Simulation summary

## MgCl<sub>2</sub>·10H<sub>2</sub>O (space group C2/m)
r²SCAN+rVV10 results
gap slope with pressure: 186 meV/GPa
calculated gap slope with log volume: -3.92 eV
calculated least direct gap slope with log volume: -3.44 eV
hydrostatic bulk modulus: 21.1 GPa

## Mg5P8 (space group C2/m)
r2SCAN results
gap slope with pressure: 8.7 meV/GPa
calculated gap slope with log volume: -0.58 eV
calculated least direct gap slope with log volume: -0.90 eV
hydrostatic bulk modulus: 66.8 GPa

## Cu2TiSe3 (space group C2/m)
r2SCAN results
gap slope with pressure: -36.9 meV/GPa
calculated gap slope with log volume: 1.92 eV
calculated least direct gap slope with log volume: 1.43 eV
hydrostatic bulk modulus: 52.1 GPa

## LiGaCl4 (space group P21/c)
r2SCAN results
gap slope with pressure: -74.1 meV/GPa
calculated gap slope with log volume: 0.68 eV
calculated least direct gap slope with log volume: 0.68 eV
hydrostatic bulk modulus: 9.1 GPa

## Ag<sub>2</sub>In<sub>2</sub>SiS<sub>6</sub> (space group Cc)
r2SCAN results
gap slope with pressure: -12.6 meV/GPa
calculated gap slope with log volume: 0.48 eV
calculated least direct gap slope with log volume: 0.48 eV
hydrostatic bulk modulus: 38.0 GPa

## C7H16NPSi (space group P21/m)
r²SCAN+rVV10 results
gap slope with pressure: -74.8 meV/GPa
calculated gap slope with log volume: 0.60 eV
calculated least direct gap slope with log volume: 0.47 eV
hydrostatic bulk modulus: 8.0 GPa

## RbCdBr3 (space group Pnma)
r²SCAN+rVV10 results
gap slope with pressure: 42.1 meV/GPa
calculated gap slope with log volume: -0.94 eV
calculated least direct gap slope with log volume: -1.49 eV
hydrostatic bulk modulus: 22.2 GPa

## Mg<sub>2</sub>FeF<sub>6</sub> (space group P4<sub>2</sub>/mnm)
r²SCAN+U results
gap slope with pressure: -1.2 meV/GPa
calculated gap slope with log volume: 0.12 eV
calculated least direct gap slope with log volume: 0.13 eV
log moment slope with log volume: 0.00
hydrostatic bulk modulus: 107 GPa

## MgFeSi₂O₆ (space group C2/c)
r²SCAN+U results
gap slope with pressure: -7.5 meV/GPa
calculated gap slope with log volume: 0.90 eV
calculated least direct gap slope with log volume: 0.86 eV
log moment slope with log volume: 0.01
hydrostatic bulk modulus: 120 GPa

## SrB<sub>2</sub>Se<sub>4</sub> (space group R-3)
r²SCAN+rVV10 results
gap slope with pressure: -127 meV/GPa
calculated gap slope with log volume: 3.00 eV
calculated least direct gap slope with log volume: 3.00 eV
hydrostatic bulk modulus: 23.5 GPa

## AgPd(SO<sub>4</sub>)<sub>2</sub> (space group C2/m)
r2SCAN results
gap slope with pressure: -9.7 meV/GPa
calculated gap slope with log volume: 0.42 eV
calculated least direct gap slope with log volume: -0.11 eV
log moment slope with log volume: -0.14
hydrostatic bulk modulus: 43.0 GPa

## Ba<sub>2</sub>SrMoO<sub>6</sub> (space group I4/m)
r2SCAN results
gap slope with pressure: 12.2 meV/GPa
calculated gap slope with log volume: -1.37 eV
calculated least direct gap slope with log volume: -2.19 eV
hydrostatic bulk modulus: 112 GPa

## CoIn<sub>2</sub>SnO<sub>6</sub> (space group R3)
r²SCAN+U results
gap slope with pressure: 7.5 meV/GPa
calculated gap slope with log volume: -1.26 eV
calculated least direct gap slope with log volume: -1.26 eV
log moment slope with log volume: 0.01
hydrostatic bulk modulus: 169 GPa

## monoclinic ruthenium tetraphosphide
r2SCAN results
gap slope with pressure: -3.4 meV/GPa
calculated gap slope with log volume: 0.54 eV
calculated least direct gap slope with log volume: 0.16 eV
hydrostatic bulk modulus: 157 GPa

## Cu2CoSnS4 (space group I-42m)
r2SCAN results
gap slope with pressure: -0.5 meV/GPa
calculated gap slope with log volume: 0.04 eV
log moment slope with log volume: 0.23
hydrostatic bulk modulus: 77.8 GPa

## NiMn<sub>2</sub>Fe<sub>3</sub>(PO<sub>4</sub>)<sub>6</sub> (space group P1)
r²SCAN+U results
gap slope with pressure: 27.9 meV/GPa
calculated gap slope with log volume: -3.13 eV
calculated least direct gap slope with log volume: -2.59 eV
log moment slope with log volume: 0.38
hydrostatic bulk modulus: 112 GPa

## AgMn(SeO<sub>4</sub>)<sub>2</sub> (space group P-1)
r2SCAN results
gap slope with pressure: -57.0 meV/GPa
calculated gap slope with log volume: 1.77 eV
calculated least direct gap slope with log volume: 1.79 eV
log moment slope with log volume: 0.01
hydrostatic bulk modulus: 31.0 GPa

## Fr₂NaBiBr₆ (space group Fm3̄m)
r²SCAN+rVV10 results
gap slope with pressure: 7.2 meV/GPa
calculated gap slope with log volume: -0.14 eV
calculated least direct gap slope with log volume: -0.61 eV
hydrostatic bulk modulus: 20.2 GPa

## CuMg(SO4)2 (space group P21/c)
r2SCAN results
gap slope with pressure: 0.0 meV/GPa
calculated gap slope with log volume: 0.00 eV
calculated least direct gap slope with log volume: -0.36 eV
log moment slope with log volume: -0.02
hydrostatic bulk modulus: 57.7 GPa

## AgBiIn4S8 (space group R3m)
r2SCAN results
gap slope with pressure: 12.0 meV/GPa
calculated gap slope with log volume: -0.81 eV
calculated least direct gap slope with log volume: -1.18 eV
hydrostatic bulk modulus: 67.2 GPa

## C<sub>6</sub>H<sub>18</sub>N<sub>2</sub>O<sub>10</sub>Te<sub>2</sub>V<sub>2</sub> (space group P2<sub>1</sub>/c)
r²SCAN+U+rVV10 results
gap slope with pressure: -54.6 meV/GPa
calculated gap slope with log volume: 1.37 eV
calculated least direct gap slope with log volume: 1.47 eV
hydrostatic bulk modulus: 25.1 GPa

## Ca2MoO4F (space group C2/m)
r²SCAN+U results
gap slope with pressure: -9.2 meV/GPa
calculated gap slope with log volume: 0.94 eV
log moment slope with log volume: 0.08
hydrostatic bulk modulus: 102 GPa

## BaAg<sub>2</sub>SiO<sub>4</sub> (space group I222)
r2SCAN results
gap slope with pressure: 12.0 meV/GPa
calculated gap slope with log volume: -1.08 eV
calculated least direct gap slope with log volume: -0.63 eV
hydrostatic bulk modulus: 90.1 GPa

## Sr<sub>2</sub>LaSbO<sub>6</sub> (space group P2<sub>1</sub>/c)
r2SCAN results
gap slope with pressure: 36.1 meV/GPa
calculated gap slope with log volume: -4.71 eV
calculated least direct gap slope with log volume: -5.84 eV
hydrostatic bulk modulus: 130 GPa